| compound | case | functional | remark | result |
|---|---|---|---|---|
| gaseous BH(NMe2) | name: (dimethylamido)hydridoboron | ωB97X-D3(BJ) | - | vibrational zero-point energy 2.570 eV |
| gaseous InCl2I⁺ | doublet, cation of: dichloroiodoindium | ωB97X-D3(BJ) | - | vibrational zero-point energy 0.076 eV |
| gaseous GaCl2(OtBu)⁻ | doublet, anion of: (tert-butoxo)dichlorogallium | ωB97X-D3(BJ) | - | vibrational zero-point energy 3.480 eV |
| gaseous Mo(EtCp)(NO) | name: (ethylcyclopentadienyl)(nitrosyl)molybdenum | ωB97X-D3(BJ) | a ground state's spin is unsure | vibrational zero-point energy 4.059 eV |
| gaseous HfClBr⁻ | doublet, anion of: bromochlorohafnium | ωB97X-D3(BJ) | - | vibrational zero-point energy 0.038 eV |
| gaseous ZrS⁻ | doublet, anion of: zirconium monosulfide | ωB97X-D3(BJ) | - | vibrational zero-point energy 0.032 eV; vibrational wavenumber in the harmonic approximation 511 cm^-1 |
| gaseous RuF(CO)3⁺ | singlet, cation of: tricarbonylfluororuthenium | ωB97X-D3(BJ) | - | vibrational zero-point energy 0.773 eV; lowest harmonic vibrational wavenumber 76 cm^-1; highest harmonic vibrational frequency 2305 cm^-1 |
| gaseous CoCl(OH) | name: chloro(hydroxo)cobalt | ωB97X-D3(BJ) | - | vibrational zero-point energy 0.363 eV |
| gaseous TiCp(OMe)3⁻ | doublet, anion of: (cyclopentadienyl)trimethoxotitanium | ωB97X-D3(BJ) | - | vibrational zero-point energy 5.630 eV |
| gaseous In(OAc) | name: (acetato)indium | ωB97X-D3(BJ) | - | vibrational zero-point energy 1.381 eV; lowest harmonic vibrational wavenumber 45 cm^-1; highest harmonic vibrational frequency 3190 cm^-1 |
| gaseous Zn(NEtMe)2⁺ | doublet, cation of: bis(ethylmethylamido)zinc | ωB97X-D3(BJ) | - | vibrational zero-point energy 5.989 eV |
| gaseous Mo(EtCp)(CO)⁺ | triplet, cation of: carbonyl(ethylcyclopentadienyl)molybdenum | ωB97X-D3(BJ) | - | vibrational zero-point energy 4.102 eV |
| gaseous SO2F2 | name: sulfuryl fluoride | ωB97X-D3(BJ) | - | vibrational zero-point energy 0.435 eV; lowest harmonic vibrational wavenumber 383 cm^-1; highest harmonic vibrational frequency 1536 cm^-1 |
| gaseous SF3Br⁻ | doublet, anion of: bromotrifluorosulfur | ωB97X-D3(BJ) | - | vibrational zero-point energy 0.209 eV; lowest harmonic vibrational wavenumber 92 cm^-1; highest harmonic vibrational frequency 804 cm^-1 |
| gaseous Ni(O2CH) | name: (formato)nickel | ωB97X-D3(BJ) | - | vibrational zero-point energy 0.638 eV; lowest harmonic vibrational wavenumber 284 cm^-1; highest harmonic vibrational frequency 3070 cm^-1 |
| gaseous W(OMe)3⁺ | singlet, cation of: trimethoxotungsten | ωB97X-D3(BJ) | - | vibrational zero-point energy 3.455 eV |